crystal & symmetry & theory & bulk modulus [GPa] \\
\hline
VIr₂ & Immm, orthorhombic & PBE & 299 \\